Simulation summary

Calculations on FeRh4CuGa2 [#123] with r2SCAN yield a volume of 13.2 Å³ per atom. With r2SCAN, we obtain for Sr3Cu2Ga7 [R-3m] a worst-axis resistivity scaling figure of merit ρ_0 × λ of 18.6 ×10⁻¹⁶ Ω m². Measurements on Ni5Si2 (P321) find a formation enthalpy of -302 kJ/mol (298 K). Calculations on Ni5Si2 [#15] with r2SCAN yield a formation enthalpy of -0.39 eV atom⁻¹. Calculations on CaTi2O4 [#88] with r2SCAN+U yield an effective mass of holes in the a–b plane of 45 m₀ and a hole effective mass along the c axis of 21 m₀.